- Sc3YSb4 (space group Pm-3m, cubic): DFT-PBEsol incompressibility 69 GPa
- cubic CaKF3: HSE06@PBE calculated band gap 8.43 eV; vs experimental value: CaKF3 (Pnma): band gap 10.86 eV
- AlGaP2 (space group P-4m2, tetragonal): GFN1-xTB (tight binding) volume per atom 21.9 Å3/atom
- WTe2 (space group R3m, rhombohedral): rev-vdW-DF2 volume per atom 25.8 Å3/atom